AlN (P63mc) at a doping level of 1.3×10²¹ cm⁻³ (2.78% substitution of N by Te), dopants neutral and periodically arranged, cell fixed at undoped r2SCAN, Wyckoff site symmetry m, no SOC | HSE06 on r2SCAN geometries (remark: not checked against measurements) | dopant-induced CB edge shift (host-core reference): -0.067 eV | spectral weight retained by the conduction band edge: 66 % | Te character of the CBM: 0.9 % | conduction band edge spin splitting (minority minus majority): -0.112 eV
HfO2 in Pca21, Sc on Hf's site next to Ta on Hf's site, charge +1, spin 1/2, about C1 symmetry, nucleus: O with 2 Hf at 2.02 to 2.12 Å and 1 Sc at 2.14 Å, 2.67 Å from the atom with the most spin | DD-PBE0 on HSE06 geometries (remark: the electron may be partly the host's own; the sign means little, as η is near 1) | ¹⁷O nuclear quadrupole coupling e²Qq/h: -1.07 MHz
single Pt adatom at a close-packed step on vicinal W(110) | transition-state theory on RPBE with r2SCAN+rVV10's prefactor (remark: the same calculation in r2SCAN+rVV10 missed its lab check on barriers) | hop frequency per pathway on the terrace at 25 °C: 140 s⁻¹ | hop frequency per pathway on the terrace at 100 °C: 13000 s⁻¹ | hop frequency per pathway on the terrace at 250 °C: 2.3e+06 s⁻¹ | hop frequency per pathway on the terrace at 400 °C: 3.9e+07 s⁻¹
bare Co(0001) surface, Si atom (bonded to 3 H and N, and to 3 Co of the surface; one of 2 alike) of intact adsorbed trisilylamine, coverage = 1.19/nm2 | r2SCAN on r2SCAN+rVV10 geometries (remark: at best metastable, as a reacted form is lower) | Bader charge on Si in the ground state: 2.26 e | QTAIM charge of Si in the presence of the core hole, including the hole's charge: 1.22 e | core-hole-induced increase in the adsorbate's Bader electron count (overestimates CT): 1.08
Al (aluminum) in Fm-3m, No. 225, interstitial helium diffusion | PBEsol on rescaled r2SCAN geometries (remark: not checked against measurements) | migration barrier for 3D diffusion without ZPE correction: 0.17 eV | 3D diffusion barrier with r2SCAN zero-point correction: 0.13 eV
bixbyite indium(III) oxide in Ia-3, No. 206, Ru_In, charge +1, spin 1, on the In site with 6 O at a mean 2.18 Å, about Ci symmetry, nucleus: In with 6 O at 2.12 to 2.30 Å, 3.34 Å from the atom with the most spin, mean of 2 alike | PBEsol on HSE06 geometries | ¹¹⁵In nuclear quadrupole coupling constant: 164 MHz | spin density integrated over the atom's Voronoi cell: 0.013 electrons
O vacancy close to the GaAs(110)/HfO2 interface, 2.0 Å from the upper (110) face of GaAs, interface 1, into amorphous HfO2, 3 Hf bonded | HISS (remark: one site in one model; one charge is only metastable; the glass itself may hold the carrier; the same calculation in HSE06 missed its lab check) | Et − Ev (0/-1), GaAs: 1.73 eV
a single Mn adatom at an A step (with a square microfacet) of Hf(0001) | transition-state theory on r2SCAN+rVV10 with PBEsol's prefactor (remark: this method missed its lab check on barriers; the search for paths was incomplete; a saddle lies slightly off the traced path; functionals disagree on its spin; the slab's magnetism may be an artefact) | edge-diffusion jump rate per path along the base of the step at 25 °C: 580000 s⁻¹ | edge-diffusion jump rate per path along the base of the step at 100 °C: 1.7e+07 s⁻¹ | edge-diffusion jump rate per path along the base of the step at 250 °C: 7.8e+08 s⁻¹ | edge-diffusion jump rate per path along the base of the step at 400 °C: 6.6e+09 s⁻¹